Computed values

r2SCAN predicts that Sr2Cr2OSe2F2 in I4/mmm (remark: has imaginary modes) has a minimum phonon frequency (negative if imaginary) of -43 cm^-1. r2SCAN predicts that Cs3AsO4 in Pnma has a root-mean-square displacement of Cs along one axis at 298 K of 0.150 angstrom, a root-mean-square displacement of As along one axis at 298 K of 0.111 angstrom and a root-mean-square displacement of O along one axis at 298 K of 0.169 angstrom. r2SCAN+rVV10 and r2SCAN predicts that SnPbTe$_2$ in R3m has a maximum thickness-shear electromechanical coupling coefficient k² of 18.9 %, a largest thin-film piezoelectric coefficient e$_{31}$,f of 1.12 C/m² and an energy-harvesting figure of merit FOM_max of 3.4 GPa. r2SCAN gives TiCu$_2$Rb$_2$S$_4$ in P4$_2$/mcm (at 600 kelvin) a 50% quantile of the κ$_L$-weighted phonon frequency distribution for a 100 nm grain size of 46 cm^-1 and a 90% quantile of the κ$_L$-weighted phonon frequency distribution for a 100 nm grain size of 121 cm^-1.